Simulation summary

Compound	Space group	Case	Method	Remark	Result
α-AlF3	R-3c	Ru on Al's site	DFT-HSE06	less sure for a partly filled d or f shell; the host's gap may be too narrow	transition level ε(2+/+) measured from the VBM 1.46 eV; transition level ε(2+/+) measured down from the CBM 9.08 eV; transition level ε(+/0) measured from the VBM 3.75 eV; transition level ε(+/0) measured down from the CBM 6.78 eV; transition level ε(0/−) measured from the VBM 6.76 eV; transition level ε(0/−) measured down from the CBM 3.77 eV
gaseous TiH2Cl2⁺	-	doublet, rearranged, cation of: dichlorodihydridotitanium	ωB97X-D3(BJ)	-	unpaired spin population on each chlorine from Hirshfeld analysis -0.01
4H-SiC	-	Sn dopant on a C site (Sn_C), 4H polytype, carbon h site, +1 charge state with 1 unpaired spin	DFT-r2SCAN	rough, as its electronic state depends on the k-points	Sn–Si interatomic distance (2 closest Si neighbours) 2.29 Å; stretching force constant between tin and each of its 2 nearest silicon atoms 17.0 eV/Å²; distance between Sn and its 3rd closest Si neighbor 2.30 Å; Sn–Si stretching force constant for the 3rd nearest Si atom 15.1 eV/Å²; distance between Sn and its 4th closest Si neighbour 2.35 Å; bond-stretching force constant k between Sn and its 4th closest Si atom 12.5 eV/Å²
Al3Ti	I4/mmm, #139	freestanding 0.44-nm-thick (101)-oriented thin film, D022 structure, 5 atomic layers, both faces Al-terminated and cut 0.87 Å above the next Al layer, 300 K, current along [1-1-1]	RPBE on rescaled r2SCAN geometries	not checked against measurements; functionals differ widely on its moments	ballistic conductance per unit width 3.00 G₀/nm; Sharvin conductance per unit cross section GSh/A 0.526 ×10¹⁵ S/m²; (G_bal/A)/(G_bal/A)_bulk 1.05; electrical conductivity normalized to the bulk value for the same constant relaxation time 0.948; G↑/(G↑ + G↓) in the ballistic limit (↑ = majority spin) 63 %
O3 + bare TiN(111) (Ti-terminated) system	-	coverage 1.08 per nm², reacted: split into 3 × O (on Ti), 2 O-O bonds opened	r2SCAN+rVV10	may include a change of the slab's magnetic state; the slab's magnetism is unchecked; the slab's magnetism is probably much exaggerated	shortest bond from adsorbate O to surface Ti 1.93 Å
Ag	Fm-3m, #225	isolated [111] nanowire with a diameter of 1.31 nm, made, 55 atoms in one repeat length	DFT-r2SCAN	-	fraction of bulk bonds broken in the ideal cut (bond cutoff 3.48 Å) 22 %; share of atoms with fewer nearest neighbours than in the bulk (ideal cut) 65 %
gaseous AlMeF2	-	name: difluoro(methyl)aluminium	r2SCAN-D4//ωB97X-D3(BJ)	this method's mean absolute error is over its lab check's limit	IP_vert 11.59 eV
amorphous InGaZnO4	-	O atom (bonded to 3 Ga; 2.60 Å from the defect) at interstitial H (charge -1; as H on metal; nearest metals Ga at 1.7 Å, Zn at 1.8 Å, Ga at 2.9 Å, Zn at 2.9 Å and Ga at 3.2 Å)	DFT-r2SCAN	such values missed their lab check; a learned potential made the glass; usually not the lowest form at this charge	nuclear quadrupole coupling constant C_Q of ¹⁷O 4.71 MHz; EFG tensor asymmetry 0.13
gas-phase ion-pair formation e⁻ + B(O)Me → BMe⁺ + O⁻ + e⁻	-	-	CCSD(T)//ωB97X-D3(BJ)	not checked against measurements	0 K thermochemical limit for the reaction 16.61 eV
gas-phase dissociative ionization e⁻ + GeH2(iPr) → GeH(iPr)⁺ + H + 2 e⁻	-	-	PBE0-D3(BJ)//ωB97X-D3(BJ)	not checked against measurements	0 K thermochemical limit for the reaction 10.22 eV
amorphous Ga2O3	-	O atom (neighbours Ga at 1.90 Å (which has 4 O), Ga at 1.93 Å (4 O), Ga at 1.99 Å (4 O); 2.31 Å from the defect) at an O vacancy holding one H (charge +1; as H on metal; the missing O was bonded to 3 Ga; nearest metals Ga at 1.7 Å, Ga at 2.0 Å, Ga at 2.0 Å, Ga at 2.9 Å and Ga at 3.1 Å)	LAK on r2SCAN geometries	such values missed their lab check; a learned potential made the glass; the sign means little, as η is near 1	nuclear quadrupole coupling constant C_Q of ¹⁷O 4.08 MHz; EFG tensor asymmetry 0.98
bare Mo(110)	-	surface Mo atom (bonded to 10 Mo, and to O of the adsorbate; 0.1 Å above the adsorbate-free surface's top heavy atom; one of 4 alike) beside reacted Si(nPr)(OMe)3 (split into C5H13O2Si (on Mo) and CH3O (on Mo)), coverage 0.65 per nm²	RPBE ΔSCF on r2SCAN+rVV10 geometries	its lab check passed, but had no case like this; other products may be lower	Mo 3d5/2 binding energy (referenced to the Fermi level, calibrated to one measured line) 227.77 eV; XPS chemical shift of Mo 3d5/2 from the substrate component -0.12 eV
Ni2Si	Pnma, #62	Ni vacancy (V_Ni)	DFT-PBEsol	the same calculation in r2SCAN missed its lab check on diffusion in compounds	effective energy of formation of the defect at 300 °C, stoichiometric crystal 0.90 eV
F_O in amorphous In-Ga oxide (In:Ga = 2:1)	-	site mean	HISS	a learned potential made the glass; not checked against measurements; the sites that gave a value needn't be typical	O-vacancy filling reaction energy vs. ½F2 (q_empty = 0, q_filled = +1, EF at CBM, favorable below zero) -4.77 eV; O-vacancy filling reaction energy vs. ½F2 (q_empty = +2, q_filled = +1, EF at CBM, favorable below zero) -4.63 eV
the aqueous cleavage of the Si-N bond of Si(OH)2-NH in the ring Si(OH)2NH(SiH2NH)2 (a cluster model of silicon nitride) by HF	-	3 further explicit waters, etchant at 1 mol/L, associative path	ωB97M-V/C-PCM//B3LYP-D4	this method missed its lab check; the change with temperature is unreliable; ωB97M-V's Si-N barriers are far below those from measured etch rates	log10 of the pseudo-first-order Eyring rate constant per bond in s⁻¹ at 80 °C and 1 mol/L etchant 4.8
V_O in a-In-Ga-Zn-O (In:Ga:Zn = 2:1:1)	-	-	HSE06 (relaxed in HSE06)	a learned potential made the glass; not checked against measurements; the RPA puts such levels lower in energy; some of its traps are shallow in r2SCAN, and may ionise in a larger cell	std. dev. of the charge-state transition level ε(+2/0) over sites 0.35 eV; site-to-site standard deviation of the +2/0 thermodynamic transition level, allowing any energy-lowering hop in each charge state 0.32 eV; standard deviation across sites of the ε(+2/0) level, with the +2 and 0 states at the same site 0.30 eV